Simulation summary

formula  symmetry  system  functional  result
W3N  P6322  -  HSE06  wavenumber of the lowest-lying optical phonon at the Brillouin zone centre (negative if imaginary) 110.6 cm⁻¹
tetragonal AsCo4Ni4P3  I4mm  at 2.5 GPa  PBEsol  wavenumber of the lowest-lying optical phonon at the Brillouin zone centre (negative if imaginary) 55.70 cm⁻¹
orthorhombic AlGa3Sc2Zn4  C222  constrained to the Y2Zn4AlGa3 lattice  PET-OMat-S (machine-learned potential)  wavenumber of the lowest-lying optical phonon at the Brillouin zone centre (negative if imaginary) 21.16 cm⁻¹
orthorhombic AlAsIn3P3  Amm2  (010) in-plane biaxial strain of -2.4%  PBEsol  wavenumber of the lowest-lying optical phonon at the Brillouin zone centre (negative if imaginary) 45.79 cm⁻¹
tetragonal FLaSe  -  -  SevenNet-l3i5 (machine-learned potential)  wavenumber of the lowest-lying optical phonon at the Brillouin zone centre (negative if imaginary) 70.50 cm⁻¹
hexagonal F  P63/m  at 4 GPa  HSE06+D3  wavenumber of the lowest-lying optical phonon at the Brillouin zone centre (negative if imaginary) -61.83 cm⁻¹
tetragonal CrIrTa2  P4/mmm  -  BLYP  wavenumber of the lowest-lying optical phonon at the Brillouin zone centre (negative if imaginary) 94.95 cm⁻¹
hexagonal BaKSb  P63/mmc  -  PBEsol  wavenumber of the lowest-lying optical phonon at the Brillouin zone centre (negative if imaginary) 60.49 cm⁻¹; average κL at 300 K 1.283 W/(m K); basal-plane (⊥ c) lattice thermal conductivity at T = 300 K 1.137 W/(m K); lattice contribution to the c-axis thermal conductivity at 300 K 1.574 W/(m K); mean κ_lat of the monoisotopic crystal at T = 300 K 1.288 W/(m K)
rhombohedral BiCl6Fr  R-3  -  PET-MAD-S 1.6 (machine-learned potential)  wavenumber of the lowest-lying optical phonon at the Brillouin zone centre (negative if imaginary) 50.43 cm⁻¹
cubic F6K2MnV  Fm-3m  -  PBEsol+U  wavenumber of the lowest-lying optical phonon at the Brillouin zone centre (negative if imaginary) -63.17 cm⁻¹
rhombohedral AuIr3  R-3m  (0001) in-plane biaxial strain of +2%  HSE06  wavenumber of the lowest-lying optical phonon at the Brillouin zone centre (negative if imaginary) 63.46 cm⁻¹
orthorhombic AuBr2Cl2K2  Cmmm  (001) in-plane biaxial strain of -0.5%  r²SCAN  wavenumber of the lowest-lying optical phonon at the Brillouin zone centre (negative if imaginary) 47.88 cm⁻¹